First-principles data

PET-OMat-S (machine-learned potential) predicts that CdTiPAs (R3m) has a Voigt–Reuss–Hill shear modulus of 8.82 GPa, a VRH Young's modulus of 25.07 GPa, a C11 of 84.85 GPa, a C12 of 65.23 GPa, a C13 of 37.68 GPa and a C33 of 54.89 GPa.
r2SCAN meta-GGA gives cubic LiCrRu2 (110) (#225) (8.2 Å thin film) (remark: doubtful) a D(E) averaged from about 0.2 eV below to about 0.2 eV above E_F of 0.929 states/eV per atom.
AM05 predicts that the (001) surface of MnAs (Pnma) (11.9 Å film) has a work function φ of 4.6 eV.
rev-vdW-DF2 predicts that the (11-20) surface of TaWN2 (P-6m2) (8.7 Å film) has a calculated bandgap of 0.0 eV.
DFT (PBE) gives cubic Nb4Si3C (#221) a volumetric mass density of 6.217 g cm⁻³, a mean nearest-neighbour distance of 2.500 Å, a lattice parameter a of 5.000 Å, a mean interatomic distance between carbon and its 6 nearest neighbouring atoms of 2.500 Å and a mean interatomic distance between silicon and its 6 nearest neighbouring atoms of 2.500 Å.
PBE+D3(BJ) gives monoclinic Sb4S3Te3 (#8) an orientationally averaged effective hole mass (harmonic average) of 0.257 mₑ.
r2SCAN+rVV10 gives a 2D sheet of monoclinic GeP (#12) (3-layer stack) an electron affinity χ of 4.2 eV.
r2SCAN meta-GGA predicts that orthorhombic In4Ga4As3P5 (#38) has an E_form of -0.4 eV/atom.
r2SCAN meta-GGA gives orthorhombic GaAl2As3 (#44) a V/N of 23 Å3/atom.
DFT (PBE) predicts that a 2D sheet of PdPtTe2S2 has an electron affinity χ of 3.8 eV.
DFT (PBE) predicts that the point defect Pb_As in tetragonal Pt5CdAs (#123) (site fraction 1/4) has a lattice parameter a of 4.024 Å, a c-axis length of 7.465 Å, an average distance from the dopant site to its 8 nearest neighbors of 2.705 Å and a relative change in mean atomic volume of 2.791 %.
DFT (PBEsol) gives orthorhombic CoPdNiSi6 (#44) an E_form of -0.5 eV/atom.
DFT-LDA predicts that rhombohedral VTiCN (11-20) (#160) (4.4 Å thin film) has a work function φ of 4.3 eV.
PET-OMAD-S+D3(BJ) (machine-learned potential) gives a 2D sheet of rhombohedral InGaSe2 (#160) (3-layer stack) a cleavage energy of 0.5 J/m2.
r2SCAN meta-GGA predicts that orthorhombic GaAl4Sb5 (100) (#44) (4.3 Å thin film) has an E_vac − E_VBM of 5.3 eV.
DFT (PBE) predicts that the neutral point defect Vac_Se (next to 3 Bi and 3 In) in a sheet of BiInSe3 (35-atom simulation cell) (remark: doubtful) has an electron affinity χ of 4.4 eV.
SevenNet-0 (machine-learned potential) predicts that orthorhombic Ca3NAs (001) (#62) (10.0 Å thin film) has a γ_surf of 0.6 J/m2.
optB88-vdW predicts that rhombohedral In2Al5 (11-20) (#166) (7.7 Å thin film) has a work function φ of 3.8 eV.
PET-MAD-S 1.6 (machine-learned potential) predicts that monoclinic Al6P3SbAs2 (#6) has a V/N of 23 Å3/atom.
HSE06@PBE predicts that tetragonal ZrHfO4 (100) (#119) (8.1 Å thin film) has a calculated bandgap of 5.9 eV.
DFT (PBEsol) gives cubic CoCuAl (110) (#216) (5.8 Å thin film) (remark: doubtful) a D(E) averaged from about 0.2 eV below to about 0.2 eV above E_F of 0.913 states/eV per atom, a spin polarization P close to the Fermi level of -51.12 % and a maximum local spin moment of 1.306 Bohr magnetons.
DFT (PBEsol) predicts that the point defect C_N (site 3 of 3) in orthorhombic SrSi6N8 (#44) (site fraction 1/16) has a lattice parameter a of 7.926 Å, a lattice constant b of 9.299 Å, a c-axis length of 4.847 Å, an average distance from the dopant site to its 3 nearest neighbors of 1.811 Å and a relative change in mean atomic volume of 1.175 %.
DFT-LDA predicts that the point defect Cu_Ru (site 2 of 2) in tetragonal NbRu3 (#123) (biaxial ε_∥ = -1.6% on (001), 16.7% Cu) has a D(E) averaged from about 0.4 eV below to about 0.4 eV above E_F of 0.945 states/eV per atom.
MACE-MPA-0 (machine-learned potential) gives rhombohedral Ge4TeS3 (#160) a V/N of 25 Å3/atom.
PET-MAD-S 1.6 (machine-learned potential) gives orthorhombic W2MoSi6 (001) (#21) (13.3 Å thin film) a γ_surf of 1.9 J/m2.
DFT (PBEsol) gives a neutral Hf-on-Zr antisite (site 1 of 2) in HfZr3CN3 (Pmmm) (32-atom cell) a D(E) averaged from about 0.4 eV below to about 0.4 eV above E_F of 0.293 states/eV per atom.
DFT (PBE) predicts that monoclinic InGaAl5PAs6 (#8) has an E_form of -0.4 eV/atom.
DFT (PBE) gives a 2D sheet of BiOCl an E_vac − E_VBM of 7.5 eV.
DFT-LDA predicts that cubic BaSrTi2O6 (#225) has an electron effective mass m* of 0.54 mₑ.
DFT (PBE) gives the (11-20) surface of wurtzite CuCl (P63mc) (7.7 Å film) an E_vac − E_VBM of 5.1 eV.
revPBE gives the (100) surface of orthorhombic ZnGeN2 (Pna21) (8.3 Å film) (remark: doubtful: it includes the strain energy of another functional's geometry) a γ_surf of 1.5 J/m2.
DFT-LDA predicts that tetragonal AlInSb2 (#115) has a formation energy referenced to the F-43m phases of AlSb and InSb of 6.955 meV/atom.